| Formula | Symmetry | System | Method | Remark | Result |
|---|---|---|---|---|---|
| BiBaO3 | R3, #146 | Bi-site Sn (site 2 of 2), 1 of 8 replaced | DFT (r2SCAN) | - | net spin magnetisation per cell 1 μ_B; highest spin moment of any atom 0.146 μ_B |
| La2SeSTe4 | - | neutral missing Se atom in a sheet, simulation box of 32 atoms | hybrid DFT (HSE06) | - | density of electronic states g(E) within roughly 0.4 eV on either side of the Fermi level 0.206 states/eV per atom |
| Hf3N4 (11-20) | R-3m, #166 | thickness t = 8.5 Å | mTASK | - | E_vac − E_VBM 2.49 eV |
| Nb3Si2 | P4/mbm | Au substituting for Si, 1 in 12 | hybrid DFT (HSE06) | - | substitutional energy 1.42 eV |
| CuNi4CoWMo | I4mm, #107 | - | DFT (PBEsol) | - | cell volume per atom 11.7 Å^3/atom |
| Sn5PbTe6 | C2/m, #12 | - | PET-OMat-S (machine-learned potential) | - | bulk modulus B 38 GPa |
| LiHFeAsO5 | P-1, #2 | O-site P (site 4 of 5), 1 of 20 replaced | DFT (r2SCAN) | not the ground state | net spin magnetisation per cell 19 μ_B; highest spin moment of any atom 4.119 μ_B |
| Ba2SrCaS4 | P2/m | As substituting for S (next to 3 Ba, 1 Ca and 2 Sr), 1 in 16 | AM05 | - | net spin magnetisation per cell 0.997 μ_B |